Calculated properties

Calculations on the Sr-Rh-Al compound SrRh2Al3 (Cmcm, orthorhombic) with DFT (r2SCAN) yield a calculated band gap of 0.00 eV.